We ran hybrid DFT (HSE06) on Li substituting for Au in Ti4AuC2As [P-6m2] (1 in 4) (remark: doubtful: it includes the strain energy of another functional's geometry) and found that its substitution energy E_sub is 0.84 eV.
When hexagonal GeOsSc [P-62m] is calculated with hybrid DFT (HSE06), the DOS near E_F (about ±0.4 eV) is 0.146 states/eV per atom.